When W3TeO12 (P1, #1) is calculated with r2SCAN meta-GGA, the net spin moment is 0.00 μ_B/atom.
When Li3Cd2SbO6 (C2/m, #12) is calculated with r2SCAN meta-GGA, the net spin moment is 0.00 μ_B/atom.
We ran r2SCAN+U on NiPtO2 (R-3m, #166) and found that its net spin moment is 0.26 μ_B/atom.
We ran r2SCAN meta-GGA on ZnGaPS (R3m, #160) and found that its net spin moment is 0.00 μ_B/atom.
When Sc5Se2 (C2/c) is calculated with r2SCAN meta-GGA, the net spin moment is 0.00 μ_B/atom.
We ran MS2 on PtZnGa (P4_2/mmc, #131) and found that its net spin moment is 0.00 μ_B/atom.
When Y2ZnAl3 (R-3m) is calculated with r2SCAN meta-GGA, the net spin moment is 0.00 μ_B/atom.
When ScTa2C3 (C2/m) is calculated with r2SCAN meta-GGA, the net spin moment is 0.00 μ_B/atom.
We ran r2SCAN+rVV10 on Tl2CeAg2Te4 (C2/m, #12) and found that its net spin moment is 0.00 μ_B/atom.
We ran r2SCAN+rVV10 on Li2Ni2C (P4/mmm, #123) and found that its net spin moment is 0.16 μ_B/atom.
We ran r2SCAN+rVV10 on SnNbS2 (P6_3/mmc, #194) and found that its net spin moment is 0.00 μ_B/atom.
We ran r2SCAN meta-GGA on cesium hexachlorogermanate (Fm-3m, #225) and found that its net spin moment is 0.00 μ_B/atom.
When MgFe47Ge16 (I4/mmm, #139) is calculated with r2SCAN meta-GGA, the net spin moment is 1.92 μ_B/atom.
We ran r2SCAN+rVV10 on Y9Sb5O5 (P4/n) and found that its net spin moment is 0.00 μ_B/atom.
We ran DFT (PBEsol) on HfCoAs (Pnma, #62) and found that its net spin moment is 0.00 μ_B/atom.
We ran HSE06 hybrid DFT on SrGa2(SeO3)4 (P-1, #2) and found that its net spin moment is 0.00 μ_B/atom.
When copper germanium telluride (Imm2, #44) is calculated with DFT-LDA, the net spin moment is 0.00 μ_B/atom.
We ran r2SCAN+U on Sr2CrWO6 (C2/m, #12) and found that its net spin moment is 0.00 μ_B/atom.
When Bi7WSb24S48 (Cm, #8) is calculated with r2SCAN+rVV10 (remark: the magnetic order is undecided), the net spin moment is 0.04 μ_B/atom.
When CaSn4Te5 (R-3m, #166) is calculated with optB86b-vdW, the net spin moment is 0.00 μ_B/atom.
We ran r2SCAN+rVV10 on Cu2GaAlO4 (P-3m1, #164) and found that its net spin moment is 0.00 μ_B/atom.
We ran r2SCAN meta-GGA on CeCu2Ge2 (I4/mmm) (remark: the magnetic order is undecided) and found that its net spin moment is 0.00 μ_B/atom.
We ran HSE06 hybrid DFT on barium stannate (R-3, #148) and found that its net spin moment is 0.00 μ_B/atom.
When Zr3Cd3O (Fd-3m, #227) is calculated with r2SCAN+rVV10, the net spin moment is 0.00 μ_B/atom.